| Compound | Symmetry | Case | experimental value | Method | Result |
|---|---|---|---|---|---|
| NbSn3Se6Te2 | P3m1, no. 156 | - | - | HSE06+D3(BJ) | theoretical bandgap 0.00 eV |
| cotunnite-type CdF2 | - | on the lattice of CaF2 | unstrained CdF2 (CaF2 type, Fm-3m): Debye temperature = 317 K (298 K, diffraction, X-ray Debye-Waller factors); unstrained CdF2 (Fm-3m): shear modulus = 33 GPa; unstrained CdF2 (fluorite, Fm-3m): Poisson's ratio = 0.36 (295 K, Hill average of single-crystal constants, ultrasonic pulse), longitudinal speed of sound = 4.829 km/s (295 K, Hill average of single-crystal constants, ultrasonic pulse), transverse speed of sound = 2.26 km/s (295 K, Hill average of single-crystal constants, ultrasonic pulse) | GGA-PBEsol | Voigt–Reuss–Hill shear modulus 23.90 GPa; Hill-averaged Young's modulus 65.20 GPa; ν (Hill average) 0.364; polycrystalline longitudinal sound velocity 4.048 km/s; isotropic aggregate VS 1.873 km/s; θD^el 272.7 K |